Calculated properties

HSE06 on r2SCAN geometries run on amorphous InGaZnO4 (cooled at 270 K/ps), O atom (bonded to 2 In, 1 Ga and 1 Zn; to 2 In and 1 Zn without the defect; 2.43 Å from the defect) at interstitial H (charge -1; as H on metal; nearest metals Zn at 1.7 Å, In at 2.0 Å, Zn at 2.1 Å, Ga at 2.7 Å and Ga at 3.4 Å) (remark: such values missed their lab check; a learned potential made the glass; usually not the lowest form at this charge) finished: ¹⁷O C_Q = -1.04 MHz